According to PBEsol ΔSCF on r2SCAN+rVV10 geometries, a surface W atom (bonded to 10 W, and to 2 Cl of the adsorbate; 0.1 Å above the adsorbate-free surface's top heavy atom) beside the adsorbed product of the step WCl4* → WCl3* + Cl* (earlier: WCl5 dissociates at its bond to Cl) on clean W(110) (coverage 0.88 per nm²) (remark: its lab check passed, but had no case like this; the product may have lower forms) has a BE(W 4f7/2) relative to the Fermi edge with single-line experimental calibration of 31.41 eV and a W 4f7/2 BE shift from the substrate signal of 0.02 eV.